compound & theory & remark & log10(kf/s⁻¹) at 200 °C & log10(kf/s⁻¹) at 300 °C & log10(kf/s⁻¹) at 400 °C & log10 kb (s⁻¹ per site, unit coverages) at 300 °C \\
\hline
CH3C(CH2)O* → CH3C(CH)O* + H* on Mo(110) & harmonic transition-state theory on r²SCAN+rVV10//rev-vdW-DF2 & the same calculation in rev-vdW-DF2 missed its lab check on barriers & 9.3 & 10.0 & 10.5 & 4.3 \\
CH2NC(CH3)NC* → CHNC(CH3)NC* + H* on Ru(0001) & harmonic transition-state theory on rev-vdW-DF2 & this method missed its lab check on barriers & 11.5 & 11.8 & 12.0 & 7.6 \\